First-principles data

PbZnTe2 (P-6m2, hexagonal) by HSE06 => theoretical band gap 0.71 eV
Nb3W4Mo (Cmm2, orthorhombic) by PET-OMat-S (machine-learned potential) => lowest optical phonon at the zone centre (negative if imaginary) 43.13 cm⁻¹